Calculated properties

When bulk HfN (Fm-3m) is measured, the band gap is 0 eV (a metal, no gap).
Task: estimate the PBEsol result for the (10-10) facet of HfN (hafnium nitride) (No. 194) (t_film = 5.4 Å).
Answer: computed band gap 0.0 eV

Experimentally, bulk ZnO (P63mc) has a band gap of 3.2 eV (300 K).
Q: What does r2SCANh+D4 give for the (10-10) facet of ZnO (zinc oxide) (t_film = 11.4 Å)?
A: The computed band gap is 2.1 eV.

Q: What does GLLB-SC give for TiHfSe4 (No. 11)?
A: The computed band gap is 0.9 eV.

Q: What does r2SCAN+rVV10 give for a 2D slab of ZnMnCl4 (No. 12) (number of layers: 2)?
A: The computed band gap is 2.9 eV.

Task: estimate the r2SCAN result for the (110) facet of SnPdTh (No. 216) (t_film = 11.9 Å).
Answer: computed band gap 0.0 eV

Task: estimate the HSE06 result for InScSiGeO7 (No. 1).
Answer: computed band gap 4.9 eV

Q: What does PBEsol0 give for Ca2Cs5As3 (No. 139)?
A: The computed band gap is 1.2 eV.

Task: estimate the HSE06@PBE result for GaAlIn8P6As4 (No. 1).
Answer: computed band gap 0.9 eV